compound & space group & system & method & remark & bulk modulus B [GPa] \\
\hline
trigonal Y2CuAgO4 & P-3m1, No. 164 & SL with (m, n) = (2, 2) & MACE-MPA-0 (machine-learned potential) & - & 105 \\
cubic WV4Al & F-43m, No. 216 & - & MACE-MPA-0 (machine-learned potential) & - & 190 \\
monoclinic BaSrCa4SeTe5 & C2/m, No. 12 & SL with (m, n) = (2, 2) & PET-OMAD-S+D3(BJ) (machine-learned potential) & - & 42 \\
orthorhombic VMoNi4 & Pmmm, No. 47 & SL with (m, n) = (1, 1) & hybrid DFT (HSE06) & - & 247 \\
PtMg3 & Pm-3m & - & PET-OMat-S (machine-learned potential) & - & 68 \\
rhombohedral Hf4IrNi2Zn & R-3m, No. 166 & - & MACE-MPA-0 (machine-learned potential) & - & 145 \\
rhombohedral Ag2AlGaO4 & R-3m, No. 166 & SL with (m, n) = (1, 1) & DFT (PBEsol) & - & 163 \\
trigonal ordered Mg0.5Zn0.5S & P3m1, No. 156 & SL with (m, n) = (3, 3) & CHGNet 0.3.0 (machine-learned potential) & - & 58 \\
cubic LiNbFePb & F-43m, No. 216 & - & SevenNet-0+D3(BJ) (machine-learned potential) & - & 161 \\
Hf4GaSn & Pbcm & 2 + 2 superlattice & PET-MAD-S 1.6 (machine-learned potential) & - & 106 \\
orthorhombic TaCoPtAl & Pmma, No. 51 & - & EAM (force field) & - & 172 \\
Ba2Ca2SeSTe2 & P-1 & 2 + 2 superlattice & PET-OMAD-S (machine-learned potential) & - & 40 \\
tetragonal LiBS2 & I-42d, No. 122 & - & MACE-MPA-0 (machine-learned potential) & - & 80 \\
FeCo2Ir2ZnGa2 & P4mm & 1 + 1 superlattice & DFT (PBEsol) & - & 226 \\
orthorhombic Mo2Pd3Au3 & Pmmm, No. 47 & SL with (m, n) = (1, 1) & PET-OMat-S (machine-learned potential) & - & 184 \\
tetragonal Fe2Co4ZnSi & P4/nmm, No. 129 & SL with (m, n) = (2, 2) & DFT-LDA & - & 244 \\
trigonal ZnCdC2N4 & P-3m1, No. 164 & SL with (m, n) = (3, 3) & rVV10 & - & 100 \\
VPd2 & Immm & - & PET-MAD-S 1.6 (machine-learned potential) & - & 184 \\
tetragonal MgCdTeSe & P4mm, No. 99 & SL with (m, n) = (2, 2) & PET-OMAD-S (machine-learned potential) & - & 55 \\
orthorhombic Ir2GaGe & Pmc2_1, No. 26 & SL with (m, n) = (1, 1) & PET-OMat-S (machine-learned potential) & - & 177 \\
MgPb2SnSe4 & C2/m & - & MACE-MPA-0 (machine-learned potential) & - & 47 \\
Pd2S & P63/mmc & - & DFT (PBEsol) & - & 157 \\
rhombohedral SrAsH & R3m, No. 160 & - & DFT (r2SCAN) & - & 37 \\
trigonal KNaCu2TeSe & P3m1, No. 156 & SL with (m, n) = (1, 1) & PET-OMAD-S (machine-learned potential) & - & 36 \\
tetragonal CuPdSn & I4/mmm, No. 139 & - & DFT (PBEsol) & - & 133 \\
orthorhombic Mo2RhCo & Pmmn, No. 59 & - & SevenNet-0 (machine-learned potential) & - & 266 \\
CsBrCl2 & R-3m & - & SevenNet-l3i5 (machine-learned potential) & - & 9 \\
hexagonal Sc4ZrTiO2 & P-6m2, No. 187 & SL with (m, n) = (1, 1) & SevenNet-l3i5 (machine-learned potential) & doubtful: it relaxed to a cell whose proportions differ from the given one's by over 8% & 170 \\
orthorhombic InCrFBrCl & Pmmm, No. 47 & SL with (m, n) = (1, 1) & CHGNet 0.3.0 (machine-learned potential) & doubtful: it relaxed to a cell whose proportions differ from the given one's by over 8% & 28 \\
hexagonal AlAg & P-6m2, No. 187 & SL with (m, n) = (1, 1) & EAM (force field) & doubtful: it relaxed to a cell whose proportions differ from the given one's by over 8% & 108 \\
tetragonal MnPd2Pt2Ni3 & I4mm, No. 107 & SL with (m, n) = (1, 1) & PET-OMat-S (machine-learned potential) & - & 156 \\
ScPtPdZn & I-4m2 & - & MACE-MPA-0 (machine-learned potential) & - & 142 \\